## dangling bond on a Si atom back-bonded to three O atoms near the interface between nitrided SiO2 and Si(001), 5.9 Å into the amorphous SiO2 from interface 1
HISS results
remark: one site in one model; one charge is only metastable; the same calculation in HSE06 missed its lab check
defect level (0/-1) above E_V of silicon: 2.24 eV

## interstitial H near the interface of HfO2/SiO2 on Si(110), 2.7 Å into the amorphous SiO2 from interface 4, the lower (110) face of Si against SiO2, bonded to 1 O at charge +1, bonded to 1 H at charge -1
r2SCAN meta-GGA results
remark: one site in one model; a metastable level in HSE06; the defect moves or rebonds away from this site; its depth differs with its charge; the same calculation in HSE06 missed its lab check
defect level (+1/0) above E_V of silicon: 0.46 eV

## a Si vacancy near the interface of HfO2 on Si(001), 8.5 Å into the Si from interface 1, the upper (001) face of Si against HfO2, at a site bonded to 4 Si
HISS results
remark: one site in one model; one charge is only metastable; the defect moves or rebonds away from this site; not converged with the cell's size; the same calculation in HSE06 missed its lab check
defect level (-1/-2) above E_V of silicon: 1.43 eV

## interstitial H near the interface of Si3N4 on Si(001), 1.0 Å into the Si from interface 1, bonded to 1 N at charge +1, bonded to 1 Si at charge -1
r2SCAN meta-GGA results
remark: one site in one model; a metastable level in HSE06; the same calculation in HSE06 missed its lab check
defect level (0/-1) above E_V of silicon: 0.24 eV

## an N vacancy near the interface of Si4O5N2 on Si(001), 3.7 Å into the amorphous Si4O5N2 from interface 2, at a site bonded to 3 Si
HSE06 hybrid DFT results
remark: one site in one model; a metastable level; this method missed its lab check
defect level (0/-1) above E_V of silicon: 0.83 eV
(0/-1) charge transition level below the CBM of Si: 0.29 eV
(0/-1) charge transition level above the a-Si4O5N2 VBM: 3.16 eV
(0/-1) charge transition level below the CBM of amorphous Si4O5N2: 2.84 eV

## trivalent silicon center (three Si-Si back bonds) plus added chlorine near the (001) Si/Al2O3 boundary, 0.9 Å into the Si from interface 1, the upper (001) face of Si against Al2O3
HSE06 hybrid DFT results
remark: one site in one model; one charge is only metastable; a lower structure may be missing; the passivant also bonds to other atoms; this method missed its lab check
defect level (0/-1) above E_V of silicon: 1.48 eV

## O vacancy near the interface of Hf0.5Zr0.5O2/SiO2 on Si(001), 0.8 Å into the amorphous SiO2 from interface 3, the second interface of SiO2 with Hf0.5Zr0.5O2, at a site bonded to 1 Hf + 1 Si + 1 Zr
r2SCAN meta-GGA results
remark: one site in one model; one charge is only metastable; the defect moves or rebonds away from this site; not converged with the cell's size; the same calculation in HSE06 missed its lab check
defect level (+2/0) above E_V of silicon: -0.44 eV
defect level (+1/0) above E_V of silicon: -1.04 eV

## an O vacancy near the interface of Si2N2O on Si(001), 2.8 Å into the amorphous Si2N2O from interface 2, at a site bonded to 2 Si
HISS results
remark: one site in one model; a metastable level in HSE06; the same calculation in HSE06 missed its lab check
defect level (+2/+1) above E_V of silicon: 0.73 eV
defect level (+1/0) above E_V of silicon: 0.23 eV